Formula	Case	Theory	Remark	Result
fluorine-terminated m-HfO₂(1̄11) with a F surface density of 18.3 nm⁻²	ligand transfer F* + BCl3 → Cl* + BFCl2, which hands Cl to a top Hf atom (originally bonded to 5 F and 3 O; already with 1 Cl in place of as many F), cell area 1.31 nm²	ωB97M-V//r2SCAN+rVV10	not checked against measurements; a surface atom is also pulled from its site; the starting surface has a lower form; the surface is metastable, as it has a lower form	reaction energy ΔE = E(separated products) − E(separated reactants) 0.43 eV; energy of the adsorbed product state with respect to the separated reactants -0.37 eV; product desorption energy 0.80 eV
Si dangling bond (backed by two O and one Ge) near the interface of SiO2 on Ge(001)	1.1 Å into the amorphous SiO2 from interface 2, total charge +1, reaction: Si-H + H in a bond of the channel → bare Si + H2	HSE06 + transition-state theory with a kT/h prefactor	one path at one site in one model; the bonds that change differ from those named; more than one step, with one saddle converged; this method missed its lab check	log₁₀ of the forward reaction rate (s⁻¹) including zero-point energy at 125 °C -10.0; log₁₀ of the forward reaction rate (s⁻¹) including zero-point energy at 400 °C -0.4; zero-point-corrected log10 of the reverse reaction rate in s⁻¹ at 125 °C -16.2; zero-point-corrected log10 of the reverse reaction rate in s⁻¹ at 400 °C -4.1